Calculated properties

Compound & Space group & lab value & Method & Remark & Result \\
\hline
Sr3GaN3 (strontium gallium nitride) & P6_3/m & - & DFT-HSE06 & - & lattice contribution to the a-axis thermal conductivity at 300 K (HSE06 + BTE) 4.13 W/m-K; κ_ph,b (300 K, HSE06 BTE) 4.13 W/m-K; lattice thermal cond. κ_latt ∥ c (T = 300 K, HSE06, Boltzmann eq.) 6.37 W/m-K; phonon mean free path at 50% cumulative lattice thermal conductivity at 300 K (BTE, HSE06) 43.7 nm; mean phonon thermal conductivity κ_ph at 300 K for isotopically pure material (Boltzmann transport, HSE06) 4.89 W/m-K; Γ_4ph/Γ_total of heat-carrying modes (300 K, BTE, HSE06) 4.9 % \\
actinium oxide (Ac2O3) & P-3m1 & - & DFT-HSE06 & - & lattice contribution to the a-axis thermal conductivity at 300 K (HSE06 + BTE) 3.21 W/m-K; κ_ph,b (300 K, HSE06 BTE) 3.21 W/m-K; lattice thermal cond. κ_latt ∥ c (T = 300 K, HSE06, Boltzmann eq.) 2.75 W/m-K; phonon mean free path at 50% cumulative lattice thermal conductivity at 300 K (BTE, HSE06) 11.7 nm; mean phonon thermal conductivity κ_ph at 300 K for isotopically pure material (Boltzmann transport, HSE06) 3.06 W/m-K; Γ_4ph/Γ_total of heat-carrying modes (300 K, BTE, HSE06) 20.8 % \\
Hf2CN4 & P-3m1 & - & DFT-HSE06 & - & lattice contribution to the a-axis thermal conductivity at 300 K (HSE06 + BTE) 3.30 W/m-K; κ_ph,b (300 K, HSE06 BTE) 3.30 W/m-K; lattice thermal cond. κ_latt ∥ c (T = 300 K, HSE06, Boltzmann eq.) 3.31 W/m-K; phonon mean free path at 50% cumulative lattice thermal conductivity at 300 K (BTE, HSE06) 7.5 nm; mean phonon thermal conductivity κ_ph at 300 K for isotopically pure material (Boltzmann transport, HSE06) 3.31 W/m-K; Γ_4ph/Γ_total of heat-carrying modes (300 K, BTE, HSE06) 23.9 % \\
o-zirconium(IV) nitride & - & - & DFT-HSE06 & - & lattice contribution to the a-axis thermal conductivity at 300 K (HSE06 + BTE) 3.31 W/m-K; κ_ph,b (300 K, HSE06 BTE) 8.62 W/m-K; lattice thermal cond. κ_latt ∥ c (T = 300 K, HSE06, Boltzmann eq.) 3.88 W/m-K; phonon mean free path at 50% cumulative lattice thermal conductivity at 300 K (BTE, HSE06) 11.7 nm; mean phonon thermal conductivity κ_ph at 300 K for isotopically pure material (Boltzmann transport, HSE06) 5.35 W/m-K; Γ_4ph/Γ_total of heat-carrying modes (300 K, BTE, HSE06) 7.7 % \\
YAlO3 & Pnma & thermal conductivity 11 W/(m K) (orthorhombic, single crystal, 300 K, undoped) & DFT-HSE06 & - & lattice contribution to the a-axis thermal conductivity at 300 K (HSE06 + BTE) 9.56 W/m-K; κ_ph,b (300 K, HSE06 BTE) 11.88 W/m-K; lattice thermal cond. κ_latt ∥ c (T = 300 K, HSE06, Boltzmann eq.) 11.40 W/m-K; phonon mean free path at 50% cumulative lattice thermal conductivity at 300 K (BTE, HSE06) 73.1 nm; mean phonon thermal conductivity κ_ph at 300 K for isotopically pure material (Boltzmann transport, HSE06) 10.98 W/m-K; Γ_4ph/Γ_total of heat-carrying modes (300 K, BTE, HSE06) 3.6 % \\
AlAg2BS4 & I-4 & - & DFT-HSE06 & - & lattice contribution to the a-axis thermal conductivity at 300 K (HSE06 + BTE) 1.47 W/m-K; κ_ph,b (300 K, HSE06 BTE) 1.47 W/m-K; lattice thermal cond. κ_latt ∥ c (T = 300 K, HSE06, Boltzmann eq.) 1.34 W/m-K; phonon mean free path at 50% cumulative lattice thermal conductivity at 300 K (BTE, HSE06) 13.1 nm; mean phonon thermal conductivity κ_ph at 300 K for isotopically pure material (Boltzmann transport, HSE06) 1.44 W/m-K; Γ_4ph/Γ_total of heat-carrying modes (300 K, BTE, HSE06) 28.3 % \\
Ni2CuSeO6 & P1 & - & DFT-HSE06 & without scattering by spins & lattice contribution to the a-axis thermal conductivity at 300 K (HSE06 + BTE) 8.43 W/m-K; κ_ph,b (300 K, HSE06 BTE) 7.23 W/m-K; lattice thermal cond. κ_latt ∥ c (T = 300 K, HSE06, Boltzmann eq.) 7.73 W/m-K; mean phonon thermal conductivity κ_ph at 300 K for isotopically pure material (Boltzmann transport, HSE06) 7.64 W/m-K; maximum directional lattice thermal conductivity κ_lat at T = 300 K (BTE with HSE06 force constants) 8.62 W/m-K \\
CdGa4As4S & R3m & - & DFT-HSE06 & - & lattice contribution to the a-axis thermal conductivity at 300 K (HSE06 + BTE) 20.33 W/m-K; κ_ph,b (300 K, HSE06 BTE) 20.33 W/m-K; lattice thermal cond. κ_latt ∥ c (T = 300 K, HSE06, Boltzmann eq.) 10.29 W/m-K; phonon mean free path at 50% cumulative lattice thermal conductivity at 300 K (BTE, HSE06) 107.5 nm; mean phonon thermal conductivity κ_ph at 300 K for isotopically pure material (Boltzmann transport, HSE06) 17.38 W/m-K; Γ_4ph/Γ_total of heat-carrying modes (300 K, BTE, HSE06) 12.1 % \\
NiMgGe2O6 & C2/c & - & DFT-HSE06 & without scattering by spins & lattice contribution to the a-axis thermal conductivity at 300 K (HSE06 + BTE) 9.60 W/m-K; κ_ph,b (300 K, HSE06 BTE) 9.15 W/m-K; lattice thermal cond. κ_latt ∥ c (T = 300 K, HSE06, Boltzmann eq.) 15.32 W/m-K; mean phonon thermal conductivity κ_ph at 300 K for isotopically pure material (Boltzmann transport, HSE06) 11.94 W/m-K; maximum directional lattice thermal conductivity κ_lat at T = 300 K (BTE with HSE06 force constants) 17.05 W/m-K \\
K2NiF4-type ZrBa2O4 & - & - & DFT-HSE06 & - & lattice contribution to the a-axis thermal conductivity at 300 K (HSE06 + BTE) 3.52 W/m-K; κ_ph,b (300 K, HSE06 BTE) 3.52 W/m-K; lattice thermal cond. κ_latt ∥ c (T = 300 K, HSE06, Boltzmann eq.) 2.65 W/m-K; phonon mean free path at 50% cumulative lattice thermal conductivity at 300 K (BTE, HSE06) 6.5 nm; mean phonon thermal conductivity κ_ph at 300 K for isotopically pure material (Boltzmann transport, HSE06) 3.24 W/m-K; Γ_4ph/Γ_total of heat-carrying modes (300 K, BTE, HSE06) 21.1 % \\
InNb3O9 (indium niobium oxide) & P2_1 & - & DFT-HSE06 & - & lattice contribution to the a-axis thermal conductivity at 300 K (HSE06 + BTE) 1.49 W/m-K; κ_ph,b (300 K, HSE06 BTE) 1.75 W/m-K; lattice thermal cond. κ_latt ∥ c (T = 300 K, HSE06, Boltzmann eq.) 1.62 W/m-K; phonon mean free path at 50% cumulative lattice thermal conductivity at 300 K (BTE, HSE06) 1.8 nm; mean phonon thermal conductivity κ_ph at 300 K for isotopically pure material (Boltzmann transport, HSE06) 1.62 W/m-K; Γ_4ph/Γ_total of heat-carrying modes (300 K, BTE, HSE06) 15.5 % \\
Cu3ZnV4O14 (copper zinc vanadium oxide) & P1 & - & DFT-HSE06 & without scattering by spins & lattice contribution to the a-axis thermal conductivity at 300 K (HSE06 + BTE) 1.73 W/m-K; κ_ph,b (300 K, HSE06 BTE) 1.63 W/m-K; lattice thermal cond. κ_latt ∥ c (T = 300 K, HSE06, Boltzmann eq.) 2.29 W/m-K; mean phonon thermal conductivity κ_ph at 300 K for isotopically pure material (Boltzmann transport, HSE06) 1.79 W/m-K; maximum directional lattice thermal conductivity κ_lat at T = 300 K (BTE with HSE06 force constants) 2.31 W/m-K \\